Simulation summary

O on N's site next to a vacancy of N in wurtzite GaN in P63mc (charge +1, spin 1/2, about Cs symmetry, nucleus: Ga with 3 N at 1.94 to 1.98 Å, 2.91 Å from the atom with the most spin) was studied in PBEsol on HSE06 geometries (remark: the isotropic part lacks core polarization), where its A_iso(⁶⁹Ga) equals 95.9 MHz and its dipolar hyperfine coupling T(⁶⁹Ga) (A∥ = A_iso + 2T) equals 11.8 MHz.